Simulation summary

Q: What does r2SCAN give for a random solid solution of Zr0.75Mn0.25O2 (space group P2_1/c)?
A: The average magnitude of the local Mn spin moment (atomic spheres) is 2.45 μB.

Q: What does r2SCAN+rVV10 with HSE06 band edges give for Si on Al's site in CuCdAlTe3 (space group Cm) (remark: further charges may be stable)?
A: The E(−1/+1) - E_VBM is 0.94 eV and the E_CBM - E(−1/+1) is 0.57 eV.

Q: What does r2SCAN give for the (120) surface plane of orthorhombic lead aluminate (space group Ama2) (terminated by half a layer of O over O and Al)?
A: The outward shift δz of outer O atoms with respect to mid-slab is -0.12 Å.

Task: estimate the r2SCAN result for the (010) surface plane of orthorhombic CaLaFe2O6 (space group Pmn2_1) (terminated by 2 O over Ca).
Answer: outward shift δz of outer O atoms with respect to mid-slab -0.22 Å